DFT results

When a neutral Fe-site vacancy in Li2Fe2CS (P4mm) (periodic cell with 24 atoms) is calculated with r²SCAN+rVV10 (remark: doubtful), the density of states within about 0.4 eV of the Fermi energy is 0.340 states/eV per atom, the spin polarisation in the vicinity of the Fermi level is -29.87 %, the net spin magnetisation per cell is 4.001 Bohr magnetons and the highest spin magnetic moment among all atomic sites is 1.222 Bohr magnetons.

When Th3Ge2(101) (P4/mbm) (thickness t = 5.5 Å) is calculated with PET-OMat-S (machine-learned potential), the surface formation energy is 1.34 J m⁻².

When HfSiO4 (Cmmm) is calculated with MS2, the computed bandgap energy is 2.00 eV. Experimentally, HfSiO4 (amorphous) has a band gap of 6.0 eV.

We ran PBE0@PBE on ordered In0.5Al0.5N(11-20) (P3m1) (thickness t = 6.6 Å) and found that its computed bandgap energy is 2.91 eV. As measured, In0.5Al0.5N (alloy, wurtzite, P63mc) has an optical gap of 2.56 eV (film, sputtered on sapphire, degenerate n-type 10^20-10^21 cm-3, Burstein-Moss shifted).

When a sheet of delta-GaSe (P63mc) (1 layer) is calculated with HSE06@PBE, the valence band maximum below the vacuum level is 6.33 eV. In experiments on GaSe (phase not stated), the ionisation energy is 5.4 eV.

We ran LDA on a neutral In-site vacancy in ordered ScIn0.5Al0.5O3 (R3) (supercell size: 40 atoms, reference: pure elements) (remark: doubtful: it includes the strain energy of another functional's geometry) and found that its E_f is 8.42 eV.

We ran PBE on the (001) surface of LiAlO2 (P41212) (4.7 Å film) and found that its valence band maximum below the vacuum level is 6.06 eV.

We ran PET-OMat-S (machine-learned potential) on Au substituting for Pt in PtCuAl2 (P4mm) (1 in 8) and found that its substitutional energy is 1.05 eV.

We ran PBEsol on MgHf2O5(001) (Cmcm) (thickness t = 10.4 Å) and found that its average nearest-neighbor distance ⟨dNN⟩ is 1.954 angstrom, its distance between the top and bottom atomic planes of the slab is 9.293 angstrom and its shortest interatomic distance d_min is 1.832 angstrom.

When Pt at a substitutional site in face-centered cubic Pd (1 out of 27) is calculated with LDA (VWN) (remark: doubtful), the density of states within about 0.4 eV of the Fermi energy is 1.567 states/eV per atom.

When a neutral B interstitial defect in Ba2Pd7Hg3O14 (C2/m) (supercell size: 26 atoms, reference: pure elements) is calculated with PBEsol (remark: doubtful: it includes the strain energy of another functional's geometry), the E_f is -1.59 eV.

We ran PBE+D4 on a two-dimensional structure of As2Se3 (C2/m) (4-layer) and found that its valence band maximum below the vacuum level is 5.10 eV.

We ran PBEsol on a two-dimensional structure of ordered WS1.5Se0.5 (Cm) (2-layer) and found that its computed smallest direct gap is 1.611 eV.

We ran r²SCAN+rVV10 on a (001)-cut slab of HfNi4As2 (thickness ≈ 8 Å, indices referred to the ordered cell) and found that its density of states within about 0.2 eV of the Fermi energy is 0.786 states/eV per atom.

When Ge2SbGaTe5 (P3m1) is calculated with r2SCAN, the density of states within about 0.4 eV of the Fermi energy is 0.330 states/eV per atom.

We ran r2SCAN on neutral Al on the Ir site in IrRh2Al3 (Cmmm) (periodic cell with 24 atoms) and found that its density of states within about 0.4 eV of the Fermi energy is 0.296 states/eV per atom.